Simulation summary

According to r2SCAN, Co<sub>5</sub>Al<sub>4</sub>Si (P4/mmm, #123) has an average Bader volume of Co of 16.3 Å³, an average Bader volume of Al of 4.8 Å³ and an average Bader volume of Si of 10.6 Å³.
According to r²SCAN+rVV10, C<sub>13</sub>H<sub>11</sub>NO (P-1, #2) has a calculated E<sub>g</sub> of 3.3 eV.
According to r2SCAN, Ag3In (Pmmn) has a N(E<sub>F</sub>) of 0.30 per eV per atom.
According to r2SCAN, Ti<sub>8</sub>GaGe<sub>2</sub> (C2/m, #12) has a largest on-site spin moment (sphere-integrated) of 0.64 μB.
According to r2SCAN, sillenite Bi<sub>12</sub>GaO<sub>20</sub> (remark: metallic, and in good metals electrons carry most of the heat) has a ratio of bulk to shear moduli (K/G) of 2.09, a speed of longitudinal sound waves of 3.26 km/s, a transverse sound velocity of 1.76 km/s, an average sound velocity of 1.96 km/s, a T<sub>D</sub> of 233 K and a minimum lattice thermal conductivity of 0.60 W/m·K.
According to r²SCAN shifted to the HSE06 gap, La5As2O10Br (C2/m) has a RI (long-wavelength limit) of 2.01, a high-frequency dielectric constant of 4.04, a RI at 589 nm of 2.05, an optical birefringence (λ → ∞) of 0.067, a birefringence Δn at 589 nm of 0.072 and an Abbe number of 33.
At the r2SCAN level, LaCu<sub>2</sub>AlSi (P4/nmm, #129) shows an elastic constant C<sub>11</sub> of 195 GPa, an elastic constant C<sub>12</sub> of 41.7 GPa, an elastic constant C<sub>13</sub> of 74.9 GPa, an elastic constant C<sub>33</sub> of 148 GPa, an elastic constant C<sub>44</sub> of 78.7 GPa and an elastic constant C<sub>66</sub> of 57.1 GPa.
According to r2SCAN, V<sub>2</sub>Rh<sub>5</sub>Pt<sub>5</sub> (C2/m, #12) has a ⟨ε<sub>2</sub>^inter⟩ (800–2500 nm) of 99.
According to r²SCAN shifted to the HSE06 gap, LiMg<sub>2</sub>ReH<sub>6</sub> (R-3m, #166) has a refractive index at 589 nm (E ⊥ c) of 2.46 and a refractive index n<sub>c</sub> at 589 nm of 2.23.
At the r2SCAN level, Y<sub>6</sub>BiO<sub>12</sub> (R-3, #148) shows a V/N of 14 Å³ per atom.
At the r²SCAN+rVV10 level, Tl<sub>2</sub>SrSe<sub>2</sub> (R-3m, #166) shows a formation energy per atom of -1.2 eV atom⁻¹.
At the r²SCAN+U+rVV10 level, FeP5O15 (P21/m) shows a distance to the convex hull of 126 meV atom⁻¹ and a mass per unit volume of 2.56 g/cm³.
At the r2SCAN level, ZrTa5Ru6 (P2/m) shows a real part of the relative permittivity at 633 nm of 6.5 and an optical dielectric constant (imaginary part, 633 nm) of 25.
At the r2SCAN level, SnTaNbO<sub>6</sub> (P-31c, #163) shows a dE_g/dP of -93.1 meV/GPa, a calculated derivative of the band gap with respect to ln V of 7.96 eV, a calculated rate of change of the minimum vertical gap with the natural logarithm of volume of 7.66 eV and a bulk modulus B of 85.5 GPa.
At the r2SCAN level, ErIrGa (Pnma) shows a volume-normalised absorption cross-section of a small spherical particle in water over 400–700 nm of 15 μm²/μm³ and a volume-normalised absorption cross-section of a small spherical particle in water over 700–1350 nm of 5.3 μm²/μm³.
According to r2SCAN, MoMn4Ir (F-43m) (remark: metallic, and in good metals electrons carry most of the heat) has a ratio of bulk to shear moduli (K/G) of 1.64, a speed of longitudinal sound waves of 5.36 km/s, a transverse sound velocity of 3.11 km/s, an average sound velocity of 3.45 km/s, a T<sub>D</sub> of 440 K and a minimum lattice thermal conductivity of 1.2 W/m·K.
At the HSE06 level, NH4VBr3 (P63) shows a calculated smallest direct band-gap energy E<sub>g</sub>,dir of 4.14 eV.
At the HSE06 level, TlHgICl2 (P21/m) shows a calculated E<sub>g</sub> of 3.4 eV.
At the r2SCAN level, PbTiV<sub>2</sub>O<sub>8</sub> (Cc, #9) shows a V–O nearest-neighbor distance of 1.65 angstrom, a Ti–O nearest-neighbor distance of 1.89 angstrom and a Pb–O nearest-neighbor distance of 2.48 angstrom.
According to r2SCAN, TiNiAl<sub>2</sub> (P4/mmm, #123) has a volume-normalised absorption cross-section of a small spherical particle in water over 400–700 nm of 16 μm²/μm³ and a volume-normalised absorption cross-section of a small spherical particle in water over 700–1350 nm of 5.7 μm²/μm³.
At the r²SCAN+rVV10 level, C<sub>11</sub>H<sub>12</sub>ClNO<sub>3</sub> (P-1, #2) shows an electron density-of-states effective mass of 8.3 m_0, a N<sub>c</sub> at 300 K of 6e+20 cm⁻³, a ΔE to next CB of 0.02 eV, an effective mass of holes of 4.1 m_0, a hole density-of-states effective mass of 7.3 m_0 and an effective valence band density of states (300 K) of 4.9e+20 cm⁻³.
According to r2SCAN, Ba2Ag8S7 (Pmn21) has an electron density-of-states effective mass of 0.77 m_0, a N<sub>c</sub> at 300 K of 1.7e+19 cm⁻³, a ΔE to next CB of 0.05 eV, an effective mass of holes of 1.0 m_0, a hole density-of-states effective mass of 1.9 m_0 and an effective valence band density of states (300 K) of 6.4e+19 cm⁻³.
At the r2SCAN level, BaCu<sub>2</sub>F<sub>8</sub> (I-4, #82) shows a ratio of bulk to shear moduli (K/G) of 3.14, a speed of longitudinal sound waves of 3.08 km/s, a transverse sound velocity of 1.45 km/s, an average sound velocity of 1.64 km/s, a T<sub>D</sub> of 200 K and a minimum lattice thermal conductivity of 0.56 W/m·K.
At the r2SCAN level, RuPtCuSi (F-43m, #216) shows a Ru 4d partial density of states at the Fermi level per eV per Ru atom of 0.69, a Pt 5d partial density of states at the Fermi level per eV per Pt atom of 0.20, a Cu 3d partial density of states at the Fermi level per eV per Cu atom of 0.17 and a Si 3p partial density of states at the Fermi level per eV per Si atom of 0.098.